Calculated properties

## gaseous Mo(CO)3(PMe3), name: tricarbonyl(trimethylphosphine)molybdenum
binary-encounter-Bethe (BEB) theory on G0W0 levels//ωB97X-D3(BJ) results
remark: not checked against measurements
peak total electron-impact ionization cross section: 30.0 Å²
electron energy at the peak of the ionization cross section: 74 eV

## gaseous SiCl2(OiPr), name: dichloro(isopropoxo)silicon
binary-encounter-Bethe (BEB) theory on G0W0 levels//ωB97X-D3(BJ) results
remark: this method missed its lab check
peak total electron-impact ionization cross section: 19.7 Å²

## gaseous CF3NF2, name: pentafluoromethylamine
binary-encounter-Bethe (BEB) theory on G0W0 levels//ωB97X-D3(BJ) results
remark: this method missed its lab check
peak total electron-impact ionization cross section: 8.70 Å²

## gaseous BBr3(CO), name: tribromo(carbonyl)boron
binary-encounter-Bethe (BEB) theory on G0W0 levels//ωB97X-D3(BJ) results
remark: this method missed its lab check
peak total electron-impact ionization cross section: 17.4 Å²